α-cristobalite SiO2(101) with 4.9 single silanols per nm², etch step (*CH2)2(*O)SiF + H(g) → (*CH2)2SiF• + *OH (H• breaking the Si-O back bond, from the O side; CH2 in place of two of the site's O neighbours), 1.63 nm² cell
functional: r²SCAN+rVV10
remark: charges from the smooth valence density
Bader charge on the reacting O in the TS: -1.58 e
Bader charge on the reacting Si in the TS: 2.74 e
Bader charge on the reacting H in the TS: 0.35 e

hydroxylated rutile SnO2(110), with 4.7 terminal OH and 4.7 bridging OH per nm², reaction O-H* + O-SnMe3* → (O)2SnMe2* + CH4 (later ligand exchange; following O-H* + SnMe4 → O-SnMe3* + CH4; the grafted Sn is bonded to one O of the surface), 1.29 nm² cell
functional: r²SCAN+rVV10
remark: sensitive to the slab's thickness
Bader charge on the reacting O atom in the transition state: -1.27 e
Bader charge on the reacting H atom in the transition state: 0.50 e
Bader charge on the reacting Sn atom in the transition state: 1.96 e
Bader charge on the reacting C atom in the transition state: -0.46 e

fluorinated bixbyite Y2O3(111) (F: 9.3 nm⁻²), etch step *YF3 + HF(g) → *YF3-F + H (on 1 O), where F is shared with Y (HF splitting its H-F bond), 1.94 nm² supercell
functional: r²SCAN+rVV10
remark: the surface has many forms, and lower ones may exist; charges from the smooth valence density
Bader charge on the reacting O in the TS: -1.45 e
Bader charge on the reacting Y in the TS: 2.30 e
Bader charge on the reacting F in the TS: -0.81 e
Bader charge on the reacting H in the TS: 0.75 e

bare α-Al2O3(0001), reaction SiH2(NEt2)2 → SiH2(NEt2)* + NEt2* (dissociative adsorption), 1.37 nm² surface cell
functional: r²SCAN+rVV10
remark: the saddle may be that of another motion; charges from the smooth valence density
net Bader charge of the reacting O at the TS: -1.70 e
net Bader charge of the reacting Al at the TS: 2.46 e
net Bader charge of the reacting Si at the TS: 2.85 e
net Bader charge of the reacting N at the TS: -1.46 e

hydroxyl-terminated hexagonal La2O3(0001) with a surface OH density of 10.0 nm⁻², reaction OH* + N2H4 → NHNH2* + H2O (surface group's replacement), surface cell area 1.20 nm²
functional: r²SCAN+rVV10
remark: the saddle may be that of another motion
Bader charge on the reacting O atom in the transition state: -1.27 e
Bader charge on the reacting N atom in the transition state: -0.87 e
Bader charge on the reacting H atom in the transition state: 0.58 e

amorphous HfO2 surface bearing 6.7 OH groups per nm², reaction O-H* + ZnEt2 → O-ZnEt* + C2H6 (first ligand exchange), surface cell area 1.19 nm²
functional: r²SCAN+rVV10
remark: one patch of a glass that a learned potential made
Bader charge on the reacting O atom in the transition state: -1.32 e
Bader charge on the reacting H atom in the transition state: 0.46 e
Bader charge on the reacting Zn atom in the transition state: 0.97 e
Bader charge on the reacting C atom in the transition state: -0.38 e

hydroxylated (0001) surface of wurtzite-type ZnO, bearing 5.6 bridging OH groups per square nanometre, reaction OH* + N2H4 → NHNH2* + H2O (surface group's replacement), surface cell area 1.08 nm²
functional: r²SCAN+rVV10
remark: the polar slab has an unscreened field
Bader charge on the reacting O atom in the transition state: -1.27 e
Bader charge on the reacting N atom in the transition state: -0.82 e
Bader charge on the reacting H atom in the transition state: 0.56 e